Simulation summary

DFT-r2SCAN gives orthorhombic AlRuO3 (P21212, no. 18) a theoretical density of 6.33 g/cm³, an E_compound − E_competing phases of 160 meV per atom and an E_coh of 5.71 eV per atom.
r²SCAN+rVV10 predicts that AgTaSb2Te6 (P1) has a theoretical density of 7.29 g/cm³, an E_compound − E_competing phases of 53 meV per atom, an E_coh of 3.37 eV per atom and a N(E_F) of 0.33 per eV per atom.
DFT-r2SCAN predicts that triclinic Ag2Zn2SiO5 (P1, no. 1) has a theoretical density of 5.47 g/cm³, an E_compound − E_competing phases of 63 meV per atom and an E_coh of 4.32 eV per atom.
DFT-r2SCAN gives monoclinic La3Co2C3 (P21/c, no. 14) a theoretical density of 6.44 g/cm³, an E_compound − E_competing phases of 14 meV per atom, an E_coh of 5.75 eV per atom and a N(E_F) of 0.46 per eV per atom.
DFT-r2SCAN predicts that trigonal K5Ni4Fe2O16 (P-3m1, no. 164) has a theoretical density of 3.21 g/cm³, an E_compound − E_competing phases of 39 meV per atom, an E_coh of 4.20 eV per atom and a N(E_F) of 0.29 per eV per atom.
DFT-r2SCAN predicts that Ti7Si3 (Im-3m) has a theoretical density of 4.16 g/cm³, an E_compound − E_competing phases of 242 meV per atom, an E_coh of 5.08 eV per atom and a N(E_F) of 0.69 per eV per atom.
DFT-r2SCAN predicts that orthorhombic Ba3WP4 (Pnma, no. 62) has a theoretical density of 5.06 g/cm³ and an E_coh of 4.55 eV per atom.
LAK predicts that cubic Rb2KP (F-43m, no. 216) has a theoretical density of 3.02 g/cm³ and an E_compound − E_competing phases of 42 meV per atom.
r²SCAN+U gives hexagonal Cu5FeRh6O13 (P-6m2, no. 187) a theoretical density of 6.84 g/cm³ and an E_compound − E_competing phases of 18 meV per atom.
DFT-r2SCAN predicts that Sm6Co2Ga (Immm) has a theoretical density of 7.78 g/cm³ and a N(E_F) of 0.65 per eV per atom.
DFT-r2SCAN predicts that tetragonal MnNb15O11 (P4/mmm, no. 123) has a theoretical density of 7.35 g/cm³, an E_compound − E_competing phases of 73 meV per atom, an E_coh of 6.59 eV per atom and a N(E_F) of 0.43 per eV per atom.
DFT-r2SCAN gives SrSn2Se5 (Pna21) a theoretical density of 5.29 g/cm³, an E_compound − E_competing phases of 44 meV per atom and an E_coh of 3.49 eV per atom.